DFT results

We ran DFT (LDA) on the neutral Hg self-interstitial (Hg(i)) in Cd4Hg2S3Se3 (space group No. 25) (24-atom cell, from the pure elements) (remark: doubtful: it includes the strain energy of another functional's geometry) and found that its defect formation energy is 1.47 eV.